Within DFT-r2SCAN, Cu2 S1 Se2 Si1 [Cmc2_1, orthorhombic] is found to have a mean electron mass of 0.18 electron masses. Within optB86b-vdW, Ba1 S1 Se1 [Cmcm, orthorhombic] is found to have a mean electron mass of 0.53 electron masses. Within DFT-r2SCAN, ordered Zn0.5Cd0.5SnO3 [R32, rhombohedral] is found to have a mean electron mass of 0.19 electron masses. Cd1 Pb3 Se1 Te3 [Cm, monoclinic] was studied in DFT-r2SCAN, where its mean electron mass equals 0.20 electron masses. Within r2SCAN+D3(BJ), Y6C3BrCl5 [Cm] (remark: doubtful) is found to have a mean electron mass of 0.57 electron masses. Ba3NF3 [P21/m] was studied in DFT (LDA), where its mean electron mass equals 0.67 electron masses. Within WC, Ba2 F6 Mg1 [I4/mmm, tetragonal] is found to have a mean electron mass of 0.50 electron masses. A 2D form of Mo2 Nb2 O11 [R-3m, rhombohedral] (2 layers) was studied in mTASK, where its mean electron mass equals 0.57 electron masses. Within DFT-PBEsol, Ba1 Cu1 P1 S4 [I-4, tetragonal] is found to have a mean electron mass of 1.43 electron masses. Within DFT-PBEsol, Al6 As1 Sb5 [C2, monoclinic] (remark: doubtful) is found to have a mean electron mass of 0.20 electron masses. Within DFT-r2SCAN, Rb2OsO2F4 [C2/m] (remark: doubtful) is found to have a mean electron mass of 4.71 electron masses. Within TASK, Ba2SrSb2 [P-3m1] is found to have a mean electron mass of 0.41 electron masses. Within optPBE-vdW, Br4 Pb6 Se3 Te1 [P1, triclinic] is found to have a mean electron mass of 0.29 electron masses. Within DFT-r2SCAN, Ag2 As1 In1 Se4 [Aem2, orthorhombic] is found to have a mean electron mass of 0.54 electron masses. A 2D form of 2H-tin disulfide (2 layers) was studied in PBEsol+D3(BJ), where its mean electron mass equals 0.38 electron masses. ordered Al0.3In0.1Ga0.6P [P1, triclinic] was studied in DFT-r2SCAN (remark: doubtful), where its mean electron mass equals 0.38 electron masses. Within AK13, ordered Ba0.5Ca0.5SrZnBi2 [Cm, monoclinic] is found to have a mean electron mass of 0.17 electron masses. Within DFT-PBEsol, AlIn2GaPAs3 [Cm] (remark: doubtful: the gap is so narrow that the bands may be inverted) is found to have a mean electron mass of 0.04 electron masses. Ga1 In1 S1 Se2 [R3m, rhombohedral] was studied in r2SCAN+D3(BJ), where its mean electron mass equals 0.15 electron masses. Within r2SCAN+D3(BJ), a 2D form of antimony sulfide [P2_1/m, monoclinic] (2 layers) is found to have a mean electron mass of 0.28 electron masses. Within DFT (LDA), Ag1 Cs3 K2 Sb2 [R-3m, rhombohedral] is found to have a mean electron mass of 0.16 electron masses. A 2D form of Pb1 Te2 Zn1 [P3m1, trigonal] (1 layer) was studied in DFT (LDA), where its mean electron mass equals 0.11 electron masses. Within rev-vdW-DF2, ordered InTe0.25Se0.5S0.25 [P2/m, monoclinic] (remark: doubtful: the gap is so narrow that the bands may be inverted) is found to have a mean electron mass of 0.06 electron masses. ordered Mo0.25W0.75O2F2 [Imm2, orthorhombic] was studied in rev-vdW-DF2, where its mean electron mass equals 0.88 electron masses.